When a freestanding 2.33 nm thick membrane with (110) surface orientation, made of OsAl (space group Pm-3m) (11 atomic layers) is calculated with RPBE on rescaled r2SCAN geometries (remark: this method missed its lab check on elements' work functions), the work function is 4.73 eV.
We ran r²SCAN on a free-standing [110] NW (diameter 1.28 nm) of Al3Hf (space group I4/mmm) (D022 structure, 42 atoms per repeat, as Al31Hf11) (remark: this method missed its lab check on elements' work functions) and found that its work function is 3.99 eV.
When a freestanding 1.17 nm thick membrane with (101) surface orientation, made of ditantalum silicide (space group I4/mcm) (18 atomic layers, both faces Ta-terminated and cut 0.34 Å above the next Si layer) is calculated with r²SCAN (remark: this method missed its lab check on elements' work functions), the work function is 3.99 eV.
When a freestanding 3.11 nm thick membrane with (110) surface orientation, made of copper dialuminide (space group I4/mcm) (29 atomic layers, both faces Al-terminated and cut 1.35 Å above the next Al layer, with 4.9 O atoms/nm² adsorbed in an ordered layer on the top face) is calculated with PBEsol on rescaled r2SCAN geometries (remark: this method missed its lab check on elements' work functions), the electron work function W, mean of the top and bottom sides is 4.37 eV.
We ran r²SCAN on a freestanding 0.9 nm thick membrane with (100) surface orientation, made of hafnium(III) nitride (space group Fm-3m) (4 atomic layers) (remark: this method missed its lab check on elements' work functions) and found that its work function is 2.19 eV.
We ran PBEsol on rescaled r2SCAN geometries on a free-standing 5.1 nm thick (0001) film of Ti (space group P63/mmc) (22 atomic layers) (remark: this method missed its lab check on elements' work functions) and found that its work function is 4.52 eV.
We ran r²SCAN on a freestanding 1.22 nm thick membrane with (112) surface orientation, made of diplatinum silicide (space group I4/mmm) (6 atomic layers) (remark: this method missed its lab check on elements' work functions) and found that its work function is 5.29 eV.
We ran rev-vdW-DF2 on an adlayer of OH on Al-terminated Ni2Al3(10-11) (1.21 nm² cell) (remark: the surface itself rearranges; at best metastable in rev-vdW-DF2) and found that its work function at a coverage of 17.4 per nm² is 2.91 eV and its mean Bader charge per adsorbate at 17.4 per nm² is -0.89 e.
When Cl adsorbed on clean Co(0001), coverage 19.0 nm⁻² (0.63 nm² cell) is calculated with r2SCAN+rVV10 (remark: a lower structure may exist; a rebuilt layer, which a real surface needn't reach; this method missed its lab check on level shifts), the work function Φ is 6.20 eV and the Φ(modified) − Φ(unmodified) is 1.12 eV.
When an adlayer of hfac on Ir(100) (1.86 nm² cell, hfac: hexafluoroacetylacetonate) is calculated with rev-vdW-DF2, the work function at a coverage of 0.5 per nm² is 6.01 eV, the mean Bader charge per adsorbate at 0.5 per nm² is -1.02 e, the work function at a coverage of 1.1 per nm² is 6.16 eV, the mean Bader charge per adsorbate at 1.1 per nm² is -0.99 e, the work function at a coverage of 1.6 per nm² is 6.26 eV and the mean Bader charge per adsorbate at 1.6 per nm² is -0.97 e.
We ran RPBE on rescaled r2SCAN geometries on a free-standing 0.79 nm diameter [110] nanowire of Al3Zr (space group I4/mmm) (D023 structure, 16 atoms per repeat, as Al12Zr4) (remark: this method missed its lab check on elements' work functions; run without spin, though it may be magnetic) and found that its work function is 3.85 eV.
When an adlayer of acac on Al/Ru-terminated RuAl(110) (1.77 nm² cell, acac: acetylacetonate) is calculated with rev-vdW-DF2 (remark: a forced packing, past saturation), the work function at a coverage of 3.9 per nm² is 3.26 eV and the mean Bader charge per adsorbate at 3.9 per nm² is -1.41 e.